Computed values

crystal	space group	theory	volume [Å³/atom]
SnIr2O6	Pmn21	r2SCAN+rVV10	11.0
rhombohedral Be₃₂V₂Ta₇Mg₂C₂₆	#160	DFT-r2SCAN	8.1
cubic Zr₂SiN₄	#227	DFT-r2SCAN	11.8
hexagonal magnesium nickel phosphide Mg₂NiP₂	#194	r2SCAN+rVV10	15.4
SrSn2Se5	P-1	DFT-r2SCAN	29.8
tetragonal Th₂BaP₂Se₂	#82	r2SCAN+rVV10	26.1
orthorhombic calcium scandium aluminum antimonide Ca₃ScAlSb₄	#55	DFT-r2SCAN	29.4
cubic potassium vanadium manganese hydride K₂VMnH₆	#225	DFT-r2SCAN	12.1
triclinic GeN	#2	DFT-r2SCAN	13.6
Nb3MnZn2C	Fd-3m	DFT-PBEsol	13.8
Mg2ZrO3	P-4m2	DFT-r2SCAN	10.7
AlMo3O6	R32	DFT-r2SCAN	10.6
monoclinic vanadium nickel phosphide VNi₃P₃	#15	r2SCAN+rVV10	12.0
monoclinic barium nickel aluminum nitride Ba₂NiAlN₃	#14	DFT-r2SCAN	18.4
orthorhombic intermetallic NbCu₄	#71	DFT-r2SCAN	12.8
monoclinic lithium silver vanadium oxide LiAg₂VO₄	#7	DFT-r2SCAN	13.2